{"formula": "MgLaNO(100) surface", "sg": "Pca2_1, no. 29", "case": "d_slab = 14.2 Å", "xc": "r²SCAN", "ionization energy [eV]": 3.46}
{"formula": "Sc4AsTe4", "sg": "C2/m", "case": "neutral Sc vacancy (next to 2 As and 4 Te), 27-atom cell, from the pure elements", "xc": "PBEsol", "formation energy [eV]": 3.21}
{"formula": "intermetallic Ag6Cu", "sg": "R-3, no. 148", "case": "neutral Cu_Ag, 28-atom host supercell, Cu-rich regime", "xc": "PBEsol", "formation energy [eV]": 0.35}
{"formula": "BaAlGaSe4", "sg": "Ama2", "xc": "PBEsol", "static dielectric constant": 9.5}
{"formula": "thallium copper hafnium sulfide (Tl2Cu2HfS4)", "sg": "C2/m, no. 12", "xc": "r²SCAN", "lattice constant a [Å]": 13.83, "lattice constant b [Å]": 3.759, "lattice constant c [Å]": 7.691, "density [g/cm³]": 7.394, "mean distance to the nearest neighbour [Å]": 2.519, "β of the conventional cell [°]": 108.9}
{"formula": "vanadium niobium tantalum carbide (V2NbTa2C5)", "sg": "I4/mmm, no. 139", "case": "(110) face, d_slab = 8.7 Å", "xc": "r²SCAN", "mean distance to the nearest neighbour [Å]": 2.052, "distance between the film's outermost nuclei [Å]": 6.821, "shortest distance between two atoms [Å]": 1.910}
{"formula": "zinc arsenide (ZnAs2)", "sg": "P4_32_12, no. 96", "case": "(001) face, d_slab = 9.7 Å", "experiment": "bulk ZnAs2 (P21/c): band gap 0.92 eV", "xc": "HSEsol", "calculated smallest direct gap [eV]": 2.121}
{"formula": "tantalum telluride (TaTe5)", "sg": "Cmcm, no. 63", "case": "ultrathin sheet, 2-layer", "xc": "r²SCAN+D3(BJ)", "calculated band gap [eV]": 0.00}
{"formula": "ullmannite-type IrBiTe", "case": "neutral v_Te, supercell of 48 atoms", "xc": "HSE06", "calculated widest gap near the Fermi level [eV]": 0.510, "calculated gap between filled and empty levels [eV]": 0.510}
{"formula": "Rb2HgO2", "sg": "I4/mmm", "xc": "HSE06", "calculated band gap [eV]": 3.57}
{"formula": "B2 CoAl", "sg": "Pm-3m", "xc": "BLYP", "volume [Å³/atom]": 12.1}
{"formula": "Cd3ZnSeTe3", "sg": "Pm, no. 6", "case": "neutral v_Cd (next to 1 Se and 3 Te), 32-atom supercell, referenced to the pure elements", "xc": "LDA", "remark": "doubtful: it includes the strain energy of another functional's geometry", "formation energy [eV]": 2.48}
{"formula": "2H-WS2", "sg": "P63/mmc", "case": "Li substituting for W, 1 in 8", "xc": "rev-vdW-DF2", "remark": "doubtful", "substitution energy [eV]": 3.90}
{"formula": "intermetallic HfIrAl5", "sg": "P4/mmm, no. 123", "case": "Nb_Hf, 1 in every 4 substituted", "xc": "SG4", "density of states within about 0.4 eV of the Fermi level [states/eV per atom]": 0.378}
{"formula": "zinc lead fluoride (ZnPbF6)", "sg": "R-3, no. 148", "case": "(10-10) face, d_slab = 4.6 Å", "xc": "vdW-DF3-opt2", "ionization energy [eV]": 8.77}
{"formula": "HgAl2SeTe3", "sg": "P1, no. 1", "case": "Sb_Se, 1 in every 5 substituted", "xc": "PBEsol", "remark": "doubtful", "substitution energy [eV]": 1.94}
{"formula": "elpasolite-type K2LiFeF6", "case": "O_F, 1 in every 24 substituted", "xc": "r²SCAN+rVV10", "substitution energy [eV]": 2.92}
{"formula": "RuSbP", "sg": "Pmn2_1, no. 31", "case": "neutral v_Ru, supercell of 24 atoms", "xc": "B1WC", "calculated widest gap near the Fermi level [eV]": 0.472, "calculated gap between filled and empty levels [eV]": 0.472}
{"formula": "gallium titanium oxide (Ga2Ti2O7)", "sg": "P2_1/c, no. 14", "xc": "HSE06", "volume [Å³/atom]": 12.7}
{"formula": "titanium tungsten phosphide (TiWP2)", "sg": "P-3m1, no. 164", "case": "Zr_W, 1 in every 9 substituted", "xc": "AM05", "remark": "doubtful: it includes the strain energy of another functional's geometry", "substitution energy [eV]": -1.03}
{"formula": "EuAu2Ge2", "sg": "I4/mmm", "xc": "HSE06", "density of states within about 0.2 eV of the Fermi level [states/eV per atom]": 0.264, "spin polarisation near the Fermi level [%]": 4.77, "largest spin moment on one atom [μB]": 6.959}
{"formula": "niobium sulfide (NbS)", "sg": "P-3m1, no. 164", "case": "F_S, 1 in every 18 substituted", "xc": "WC", "density of states within about 0.4 eV of the Fermi level [states/eV per atom]": 0.610}
{"formula": "Sn3GeO8", "sg": "Cm, no. 8", "case": "neutral v_Sn (site 1 of 3), supercell of 36 atoms", "xc": "PBEsol", "net spin moment of the cell [μB]": 4, "largest spin moment on one atom [μB]": 0.645}
{"formula": "GeSi7", "sg": "P-4m2, no. 115", "case": "neutral v_Ge, 64-atom host supercell, Ge-rich regime", "xc": "r²SCAN", "formation energy [eV]": 3.90}
{"formula": "barium uranium manganese oxide (Ba2UMnO6)", "sg": "Fm-3m, no. 225", "case": "neutral U_Mn, 40-atom supercell, referenced to the pure elements", "xc": "HSE06", "remark": "doubtful: it includes the strain energy of another functional's geometry", "formation energy [eV]": -6.14}
{"formula": "potassium indium chloride (K3InCl6)", "sg": "R-3, no. 148", "case": "neutral Cu_i, 30-atom supercell, referenced to the pure elements", "xc": "MACE-MPA-0 (machine-learned potential)", "formation energy [eV]": 1.09}
{"formula": "yttrium tantalum platinum germanide (Y2TaPt4Ge3)", "sg": "C222, no. 21", "case": "Bi_Ge (5-fold site), 1 in every 9 substituted", "xc": "r²SCAN", "density of states within about 0.4 eV of the Fermi level [states/eV per atom]": 0.494}
{"formula": "bismuth phosphide (BiP)", "sg": "P2/m, no. 10", "case": "neutral v_P, 32-atom host supercell, Bi-rich regime", "xc": "r²SCAN", "formation energy [eV]": 1.50}
{"formula": "diamond (C)", "case": "Ni_C, 1 in every 54 substituted", "xc": "MACE-MPA-0 (machine-learned potential)", "substitution energy [eV]": 5.70}
{"formula": "CaMg2S3", "sg": "Immm", "case": "neutral Mg vacancy, 30-atom cell", "xc": "r²SCANh", "remark": "doubtful: the moment doesn't fit the electron count, so bands are partly filled on this k-mesh", "calculated widest gap near the Fermi level [eV]": 3.885, "calculated gap between filled and empty levels [eV]": 0.000, "net spin moment of the cell [μB]": 0.750, "largest spin moment on one atom [μB]": 0.257}
{"formula": "cesium sodium scandium hydride (Cs2NaScH6)", "case": "film, in (110) orientation,, thickness ~9 Å, F replacing the outermost H atoms", "xc": "PBEsol", "height between the outermost atoms [Å]": 8.890, "distance from a replaced site to the nearest atom of the rest of the film [Å]": 1.920}
{"formula": "Sr2Ca2Bi2S", "sg": "I4/mmm", "case": "(100) surface, 10.3 Å film", "xc": "HSE06", "calculated band gap [eV]": 1.06}